Simulation summary

DFT-r2SCAN gives orthorhombic Ta₂Nb₄AsP₅ in Imm2, no. 44 (+1% uniaxial strain along [001]) an energy relative to the unstrained cell of 0.990 meV/atom and a uniaxial stress, positive in tension of 2.162 GPa.
GFN1-xTB (tight binding) gives zinc-blende GeC in F-43m (+1% biaxial strain in the (001) plane) an energy relative to the unstrained cell of 2.203 meV/atom and a mean in-plane stress, positive in tension of 2.806 GPa.